Computed values

Formula; Symmetry; Method; Result
C11H13N5; P-1, #2; r2SCAN+rVV10; average Bader charge of H 0.08 e
NbTiZr; I2_12_12_1, #24; DFT (r2SCAN); "average Bader charge of Zr 0.87 e; average Bader charge of Ti 0.38 e; average Bader charge of Nb -1.25 e"
CoNiKF6; C2, #5; r2SCAN+U; "average Bader charge of K 0.92 e; average Bader charge of Ni 1.49 e; average Bader charge of Co 1.98 e; average Bader charge of F -0.73 e"
Bi2SnLa5; Pbam, #55; r2SCAN+rVV10; "average Bader charge of La 1.08 e; average Bader charge of Sn -1.90 e; average Bader charge of Bi -1.75 e"
In2Mg9Ba; I4_1/amd, #141; DFT (r2SCAN); average Bader charge of Mg 0.70 e
Ce3CaRb4S8; R-3m, #166; r2SCAN+rVV10; "average Bader charge of Rb 0.80 e; average Bader charge of Ca 1.53 e; average Bader charge of Ce 1.95 e; average Bader charge of S -1.32 e"
U2FeAl20; I-42m; DFT (r2SCAN); "average Bader charge of Fe -6.42 e; average Bader charge of Al 0.26 e"
Al3CuCe; I4mm, #107; DFT (r2SCAN); "average Bader charge of Ce 1.34 e; average Bader charge of Cu -2.37 e; average Bader charge of Al 0.34 e"